DFT results

* Rb2TiBr4I2 (space group C2/m): HSE calculated smallest direct gap 2.373 eV